r²SCAN+rVV10 predicts that the rubidium beryllium chromium telluride RbBeCrTe3 (space group Cmcm, No. 63) has a local magnetic moment on Cr of 3.24 μ_B.